Simulation summary

With GGA-PBEsol, we obtain for the In_Si defect (site 3 of 3) in Fe11Si5 in Pm-3m, No. 221 (on 1 of 10 sublattice sites) a lattice constant a of 5.549 Å, a mean distance from the doped site to its 8 nearest neighbours of 2.507 Å and a change in volume per atom of 2.564 %. Calculations on Co2WSiGe in Cmcm, No. 63 with GGA-PBEsol yield an energy of formation of 0.0 eV per atom. Calculations on Mg3IrAu2 in P4/mmm with r2SCAN meta-GGA yield a volume of 17 Å³ per atom. Calculations on the (100) surface of PoGa2Se4 in I4/m (11.3 Å film) with HSE06 hybrid DFT yield an electron affinity of 4.4 eV. Calculations on La4PdPS2 in P2/m with GGA-PBEsol yield a bulk modulus of 80 GPa. With PBEsol+DMFT, we obtain for ReFeP (010) in Pnma, No. 62 (5.6-Å-thick slab) a theoretical band gap of 0.0 eV. Calculations on CaY6Se8 in Fm-3m with r2SCAN meta-GGA yield a lattice constant a of 11.51 Å. With r2SCAN meta-GGA, we obtain for In substituting for Ge in Ba2GeAs2 in P21/c (1 in 8) a net spin moment of the cell of 1 μB and a largest spin moment on one atom of 0.094 μB. With r2SCAN meta-GGA, we obtain for Sc5SeS5 in P-1 a density of states within about 0.4 eV of the Fermi level of 0.378 states/eV per atom. Calculations on TiIrZnGa (110) in F-43m, No. 216 (10.8-Å-thick slab) with MS-PBEl (remark: doubtful: it includes the strain energy of another functional's geometry) yield a surface energy of 1.6 J/m². With PET-OMat-S (machine-learned potential), we obtain for Tl3In2I5 in C2/m, No. 12 a shear modulus (Hill average) of 5.39 GPa, a Young's modulus (Hill average) of 14.28 GPa, a Poisson's ratio (Hill average) of 0.324, a longitudinal speed of sound in a polycrystal of 1.940 km/s, a transverse speed of sound in a polycrystal of 0.989 km/s and an elastic Debye temperature of 93.10 K. Calculations on the neutral I_Pb defect (8-fold site) in Pb4F7I in Cmcm, No. 63 (24-site supercell) with HSE06 hybrid DFT (remark: doubtful: the cell's symmetry or starting geometry may have kept it from a lower structure) yield a theoretical widest gap near the Fermi level of 2.070 eV, a theoretical gap between filled and empty levels of 1.290 eV, a net spin moment of the cell of 3 μB and a largest spin moment on one atom of 1.613 μB. Calculations on SrPd2InSi in P4/nmm, No. 129 with GGA-PBEsol yield an elastic constant C33 of 132.3 GPa, an elastic constant C44 of 37.33 GPa and a Poisson's ratio (Hill average) of 0.354. Calculations on the F_N defect (site 2 of 2) in Ta5CN4 in P-6m2, No. 187 (on 1 of 16 sublattice sites) with r²SCAN+SOC yield a density of states within about 0.4 eV of the Fermi level of 0.210 states/eV per atom. With rev-vdW-DF2, we obtain for MoOCl4 in I4, No. 79 a theoretical band gap of 1.2 eV. With GGA-PBEsol, we obtain for TaNi in P4/nmm, No. 129 an energy of formation of -0.3 eV per atom. Calculations on CaFeSn3 (100) in I4mm, No. 107 (9.4-Å-thick slab) with HSE06 hybrid DFT (remark: doubtful: the cells may differ in a second way, such as a distortion that only some of them made, so their differences needn't come from the stated change) yield a largest spin moment on one atom of 2.842 μB. With DFT-LDA, we obtain for a neutral Al vacancy (site 2 of 2) in Zn3Al2Sn3N8 in P-4 (32-atom cell, from the pure elements) (remark: doubtful: it includes the strain energy of another functional's geometry) a defect formation energy of 7.9 eV. Calculations on the Pd_Cr defect in rock-salt CrN in Fm-3m, No. 225 (on 1 of 16 sublattice sites) with HISS (remark: not the ground state) yield a density of states within about 0.4 eV of the Fermi level of 0.032 states/eV per atom, a spin polarisation near the Fermi level of 98.83 % and a largest spin moment on one atom of 2.729 μB. With HSE06 hybrid DFT, we obtain for TbB6 in Pm-3m, No. 221 (remark: doubtful: the cells may be in different spin or electronic states, so their differences needn't come from the stated change) a density of states within about 0.2 eV of the Fermi level of 0.903 states/eV per atom, a spin polarisation near the Fermi level of -90.46 % and a largest spin moment on one atom of 5.854 μB. With GGA-PBEsol, we obtain for Cr4Al in I4/m, No. 87 an energy of formation of -0.1 eV per atom. With r2SCAN meta-GGA, we obtain for Na substituting for Ca in CaSnO3 in Pnma (1 in 8) a lattice constant a of 5.684 Å, a lattice constant b of 7.887 Å, a lattice constant c of 5.520 Å, a mean distance from the doped site to its 8 nearest neighbours of 2.615 Å and a change in volume per atom of 0.031 %. Calculations on Ga4PAs3 in Pm, No. 6 with r2SCAN meta-GGA yield a lattice constant a of 6.874 Å, a lattice constant b of 3.968 Å and a lattice constant c of 13.16 Å. With optB88-vdW, we obtain for Co5NiAl6 in P2/m, No. 10 a density of states within about 0.4 eV of the Fermi level of 0.540 states/eV per atom.